Computed values

Within r2SCAN meta-GGA, a neutral Cd vacancy (site 2 of 4) in Cd4S3Se (Pm) (32-atom cell) is found to have an average outward displacement of the defect's nearest neighbors of -0.065 Å and a largest host-atom relaxation distance of 0.087 Å.

A neutral tantalum monovacancy (site 2 of 2) in Ta₃Mo (Immm) (36-atom cell) was studied in r2SCAN meta-GGA (remark: doubtful: the result may have an error that comes from the set-up or the analysis), where its average outward displacement of the defect's nearest neighbors equals -0.034 Å.

Within r2SCAN meta-GGA, a neutral Zn vacancy (site 4 of 4) in CdZn2S3 (Cm) (36-atom cell) is found to have an average outward displacement of the defect's nearest neighbors of 0.013 Å and a largest host-atom relaxation distance of 0.248 Å.

Within r2SCAN meta-GGA, a neutral titanium monovacancy (next to 1 C and 3 N) in Ti₈C₂N₃ (C2/m) (26-atom cell) is found to have an average outward displacement of the defect's nearest neighbors of 0.073 Å and a largest host-atom relaxation distance of 0.095 Å.